DFT results

We ran PET-OMAD-S (machine-learned potential) on ordered Ta0.5Nb0.5C (P-6m2, No. 187) and found that its bulk modulus is 240 GPa. When Y2LaH6F3 (R-3m, No. 166) is calculated with SevenNet-l3i5 (machine-learned potential), the bulk modulus is 96 GPa. We ran PET-OMat-S (machine-learned potential) on intermetallic Ni6Cu2AgIn3 (P-6m2, No. 187) and found that its bulk modulus is 112 GPa. When Sn4Si3Ge5 (Cm) is calculated with GFN1-xTB (tight binding), the bulk modulus is 68 GPa. When HfTa3C4 (P-43m) is calculated with PET-MAD-S 1.6 (machine-learned potential), the bulk modulus is 205 GPa. We ran PET-MAD-S 1.6 (machine-learned potential) on Si3Ge2Sn (Imm2, No. 44) and found that its bulk modulus is 70 GPa. We ran PBE+D3(BJ) on ordered InTe0.25S0.25Se0.5 (Cm, No. 8) and found that its bulk modulus is 26 GPa. We ran PET-MAD-S 1.6 (machine-learned potential) on intermetallic IrCuAl4 (I422, No. 97) and found that its bulk modulus is 124 GPa. We ran GGA-PBEsol on ScGa3O6 (scandium gallium oxide) (R-3, No. 148) and found that its bulk modulus is 172 GPa. When ordered ZnSe0.2Te0.8 (R3m, No. 160) is calculated with GGA-PBEsol, the bulk modulus is 53 GPa. When intermetallic Ti2CoAl3 (P4mm, No. 99) is calculated with MACE-MPA-0 (machine-learned potential), the bulk modulus is 133 GPa. When ZnCdMg2TeSO2 (Pm, No. 6) is calculated with GGA-PBEsol, the bulk modulus is 41 GPa.